crystal  space group  case  method  result
Cs₈Ta₆O₁₉ (caesium hexatantalate)  I4/m  temperature: 600  r²SCAN  lattice thermal conductivity along [001] at 600 K obtained by solving the BTE with r2SCAN force constants 0.43 W m-1 K-1
half-Heusler ZrPdPb  F-43m  -  r²SCAN  density ρ 10.07 g/cm^3; decomposition energy ΔEd (compound minus competing phases) -106 meV/atom; cohesive energy Ec 4.84 eV per atom